Simulation summary

compound & symmetry & system & method & remark & result \\
\hline
ordered TaW0.5Mo0.5P2 & Pmm2 & - & DFT (PBEsol) & - & θD from elastic constants 487.9 K \\
Fr2Na3Br2Cl3 & Cm & - & DFT (r2SCAN) & - & maximum phonon frequency at Γ (simulation cell) 197.7 1/cm; excess enthalpy over a mechanical mixture of C2/m Fr2Na3Br5 and C2/m Fr2Na3Cl5 2.373 meV/atom \\
Mo2W5 intermetallic & R-3m & - & DFT (PBEsol) & - & min. optical phonon freq. at Γ (imag. as negative) 141.5 1/cm \\
potassium strontium tin telluride K2SrSnTe4 & I-42m & -0.75% uniaxial strain along [100] & DFT (r2SCAN) & doubtful & static dielectric constant 10.4 \\
In2GaAlN4 & P-42m & -3% biaxial strain in the (001) plane, other dimensions held & HSE12s & - & calculated Eg 2.31 eV \\
lithium cyanide & Pnma & - & DFT (PBEsol) & without LO-TO splitting & highest Γ-point phonon frequency 2127 1/cm \\
ScHfZnCd intermetallic & P4mm & on the lattice of ScHfZnIn & MS0 & - & density of states within about 0.2 eV of the Fermi energy 0.667 states/eV per atom; Fermi-surface average of vF 3.757 10⁵ m/s \\
B6P2AsSb3 & P3m1 & - & DFT (PBEsol) & - & elastic constant C44 94.21 GPa; Poisson's ratio (Hill) 0.181; Vickers hardness (empirical model) 15.23 GPa; speed of sound (longitudinal, polycrystalline) 7.034 km s⁻¹; transverse acoustic velocity vT in polycrystalline form 4.389 km s⁻¹; θD from elastic constants 584.0 K \\
Zn3SSe2 & P3m1 & - & WC & - & ΔHf -0.70 eV/atom \\
LuSbO4 & C2/c & - & BEEF-vdW & - & hole eff. mass (directional harmonic avg.) 3.583 mₑ \\
Mg6HfO8 & Fm-3m & - & DFT (r2SCAN) & - & cell length a 8.563 angstrom; density ρ 4.785 g cm⁻³; mean nearest-neighbour (NN) spacing 2.098 angstrom; Mg–neighbour distance averaged over the 6 closest atoms 2.142 angstrom \\
lithium vanadium fluoride LiVF6 & Fm-3m & - & hybrid DFT (HSE06) & - & calculated minimum direct band gap 5.034 eV \\